DFT results

## LiBi2NbO6 (R3, rhombohedral), R3 site ordering, fraction of unlike pairs = 67%
PET-MAD-S 1.6 (machine-learned potential) results
remark: doubtful: a label or description may not fit the structure that was computed
average volume per atom: 13.7 Å³ per atom

## Hf2InC MAX phase (P63/mmc), -1% uniaxial strain along [1-100]
MACE-MPA-0 (machine-learned potential) results
average volume per atom: 17.6 Å³ per atom

## Cs2CdSnTeSe3 (Cmm2, orthorhombic)
HSE06 results
density: 4.923 g cm⁻³
mean nearest-neighbour distance: 2.865 angstrom
unit cell dimension a: 12.34 angstrom
lattice constant b: 12.89 angstrom
unit-cell parameter c: 7.309 angstrom

## CrRu2MgZn (Pmmn, orthorhombic)
optB88-vdW results
density of electronic states g(E) within roughly 0.4 eV on either side of the Fermi level: 0.797 states/eV per atom

## WCu6Al5 (Cmmm)
r2SCAN results
ΔHf: -0.08 eV atom⁻¹

## Y2Co2In (Immm, orthorhombic)
r2SCAN results
net magnetic moment μ: 0.39 μB/atom

## TaNb2MoS8 (Pmm2), +1% uniaxial strain along [100]
TM results
calculated E_gap: 0.00 eV

## K3SiH7 (P4/mbm, tetragonal)
r2SCAN results
ΔHf: -0.25 eV atom⁻¹

## Cs4RbKAs2 (P-6m2, hexagonal), constrained to the Cs4RbKSb2 lattice
PBEsol results
calculated E_gap: 0.00 eV

## Ba2SiO4 (P21/m), -3.6% biaxial strain in the (100) plane
PBEsol+D3(BJ) results
remark: doubtful
conduction-band effective mass: 0.49 m₀

## C5H10N10O2 (P-1, triclinic), under 2 GPa
DD-RSH-CAM results
calculated minimum vertical band gap: 6.865 eV

## InAl11O17 (P63/mmc), +2% biaxial strain in the (10-10) plane
r2SCAN results
calculated E_gap: 4.04 eV

## Fe2Pd9Bi (I4/mmm, tetragonal), I4/mmm site ordering, fraction of unlike pairs = 67%
SevenNet-l3i5 (machine-learned potential) results
remark: not the ground state
average volume per atom: 15.7 Å³ per atom

## MoCr4Al (F-43m), +0.75% uniaxial strain along [110]
PBEsol+DMFT results
max. long-lived d moment (PM state): 0.153 μ_B
largest equal-time local magnetic moment of any d shell: 1.943 μ_B
quasiparticle mass renormalization: 1.228

## Nb4HgAlC2 (P-6m2, hexagonal)
PET-OMat-S (machine-learned potential) results
minimum optical phonon frequency ω_min at the Γ point (imaginary modes negative): 59.16 cm⁻¹

## MnGe2 (I4/mcm, tetragonal)
HISS results
calculated E_gap: 0.00 eV

## Ca8Pd (Fm-3m)
HISS results
calculated E_gap: 0.00 eV

## Sn2BAs (Cmcm)
HSE06 results
ΔHf: 0.40 eV atom⁻¹

## CaScSb2 (I4/mmm, tetragonal)
r2SCAN results
density of electronic states g(E) within roughly 0.2 eV on either side of the Fermi level: 0.716 states/eV per atom
Hill shear modulus: 22.15 GPa
isotropic Young's modulus in the Voigt–Reuss–Hill (VRH) scheme: 55.26 GPa
elastic modulus C11: 67.04 GPa
elastic modulus C12: 27.40 GPa
elastic modulus C13: 18.62 GPa

## ScVTa2O8 (P2), -1.5% biaxial strain in the (001) plane
r2SCAN results
average volume per atom: 11.2 Å³ per atom

## Y2Mo2O7 (Fd-3m), +1.6% uniaxial strain along [001], other dimensions held
HSE06 results
net magnetic moment μ: 0.36 μB/atom

## Sr8Ir4CoPt3 (R3m, rhombohedral)
HSE06 results
calculated E_gap: 0.00 eV

## BaCa2GaO4F (I4/mcm), -3% biaxial strain in the (001) plane
HSE06+BSE results
589 nm refractive index with excitonic contributions included: 1.960

## Fe2OsB3 (R32)
r2SCAN results
average volume per atom: 8.9 Å³ per atom

## MoAgPt (Cmmm, orthorhombic)
r2SCAN results
average volume per atom: 15.8 Å³ per atom

## Ti3S2SeTe3 (R3)
rev-vdW-DF2 results
calculated E_gap: 0.00 eV

## Cu2CoSn (R3m, rhombohedral), under 2.5 GPa
PBEsol results
unit cell dimension a: 4.186 angstrom
unit-cell parameter c: 20.77 angstrom
density: 9.634 g cm⁻³
mean nearest-neighbour distance: 2.534 angstrom
average distance from the Co site to the atoms in its nearest-neighbour shell: 2.666 angstrom

## CdHg2Zn2Te5 (R3m, rhombohedral)
Stillinger-Weber (force field) results
Hill shear modulus: 17.81 GPa
isotropic Young's modulus in the Voigt–Reuss–Hill (VRH) scheme: 47.45 GPa
elastic modulus C11: 77.74 GPa
elastic modulus C12: 36.78 GPa
elastic modulus C13: 31.77 GPa
elastic modulus C33: 70.33 GPa

## MoRh6Ga (P4/mmm, tetragonal), +2.4% uniaxial deformation along [100]
SevenNet-0 (machine-learned potential) results
strain energy per atom: 3.605 meV atom⁻¹
σ_uniaxial (tensile > 0): 3.184 GPa

## CSe2 (P4_2/mnm, tetragonal), under 1 GPa
optB86b-vdW results
remark: doubtful
hole effective mass mh* harmonically averaged over directions: 0.763 m₀

## Zn2HfZrN4 (P2/m, monoclinic)
r2SCAN results
minimum optical phonon frequency ω_min at the Γ point (imaginary modes negative): 49.93 cm⁻¹
average high-frequency dielectric constant: 8.583
zero-frequency electronic refractive index (directional average): 2.930

## MgRu2CoC (P4/mmm, tetragonal)
PBEsol results
remark: without LO-TO splitting
highest Γ-point phonon frequency: 647 cm⁻¹